Calculated properties

When Ta3GaB in Cmcm is calculated with r2SCAN, the net magnetic moment is 0.00 μB/atom.
We ran r2SCAN on ZrTaC2 in R-3m and found that its bulk modulus is 282 GPa.